DFT (r2SCAN) run on KAsClF3 (P-1) finished: electron mass (at 9° from a) = 2.8 m_e, electron mass (at 11° from the normal to the ac plane) = 12 m_e, electron mass (at 10° from c) = 31 m_e
DFT (r2SCAN) run on AgCdRhCl6 (silver cadmium rhodium chloride) (P-31c) finished: electron mass (in the ab plane) = 3.6 m_e, electron mass (along c) = 1.4 m_e